DFT results

- the gas-phase protolysis Ir(Me-amd)(CO)2 + CH3OH → Ir(CH3O)(CO)2 + HMe-amd, HMe-amd: N,N'-dimethylacetamidine, Me-amd: N,N'-dimethylacetamidinate: collision-limit rate theory on r2SCAN-D4//ωB97X-D3(BJ) (remark: the same calculation in ωB97M-V missed its lab check on rates; no saddle was found, and the real rate may be far lower) common logarithm of an upper bound on the second-order rate coefficient in cm³ molecule⁻¹ s⁻¹ at 100 °C in the infinite-pressure limit -23.8, common logarithm of an upper bound on the second-order rate coefficient in cm³ molecule⁻¹ s⁻¹ at 200 °C in the infinite-pressure limit -20.3, common logarithm of an upper bound on the second-order rate coefficient in cm³ molecule⁻¹ s⁻¹ at 300 °C in the infinite-pressure limit -18.1, common logarithm of an upper bound on the second-order rate coefficient in cm³ molecule⁻¹ s⁻¹ at 400 °C in the infinite-pressure limit -16.4
- ligand-exchange pathway from HfHF3 + AlH3 to HfH2F2 + AlH2F in the gas phase: collision-limit rate theory on r2SCAN-D4//ωB97X-D3(BJ) (remark: not checked against measurements; no saddle was found, and the real rate may be far lower; the pair may be trapped as a complex) common logarithm of an upper bound on the second-order rate coefficient in cm³ molecule⁻¹ s⁻¹ at 100 °C in the infinite-pressure limit -15.3, common logarithm of an upper bound on the second-order rate coefficient in cm³ molecule⁻¹ s⁻¹ at 200 °C in the infinite-pressure limit -13.8, common logarithm of an upper bound on the second-order rate coefficient in cm³ molecule⁻¹ s⁻¹ at 300 °C in the infinite-pressure limit -12.9, common logarithm of an upper bound on the second-order rate coefficient in cm³ molecule⁻¹ s⁻¹ at 400 °C in the infinite-pressure limit -12.2